First-principles data

Q: What does PBEsol on HSE06 geometries give for a zirconium atom occupying an aluminum lattice site neighboring a silicon atom occupying an aluminum lattice site (ZrAl–SiAl) in w-aluminum nitride (charge +1, spin 1/2, about C1 symmetry, nucleus: Al with 4 N at 1.87 to 1.92 Å, 2.99 Å from the atom with the most spin)?
A: The ²⁷Al CQ is -3.86 MHz and the Voronoi atomic spin population ρ is 0.016 electrons.

Task: estimate the DD-PBE0 on HSE06 geometries result for an aluminum vacancy defect neighboring a hafnium atom occupying an aluminum lattice site (VAl–HfAl) in corundum (alumina) (charge +2, spin 2, about C1 symmetry, nucleus: O with 3 Al at 1.88 to 1.97 Å, with the most spin) (remark: the ground state is unsure).
Answer: ¹⁷O isotropic hyperfine coupling constant -14.9 MHz, electron–nuclear dipolar coupling constant T for ¹⁷O (A∥ = A_iso + 2T) -32.0 MHz, ¹⁷O NQCC -14.1 MHz and Voronoi atomic spin population ρ 0.847 electrons